Calculated properties

Mo$_{2}$NbS$_{8}$W in Pmm2, no. 25, +1.6% uniaxial strain along [100] / rev-vdW-DF2 / maximum distance from Nb to its first-shell neighbors 2.453 Å / mean lateral strain ε$_{lat}$ -0.298 %
NbW in Cmmm, no. 65, at 3 GPa / DFT-PBE / maximum distance from Nb to its first-shell neighbors 2.800 Å / volumetric change -1.237 %